We ran LDA on Nb2CdCl6 in C2/m, monoclinic and found that its density of states N(E) averaged over approximately EF ± 0.2 eV is 0.248 states/eV per atom.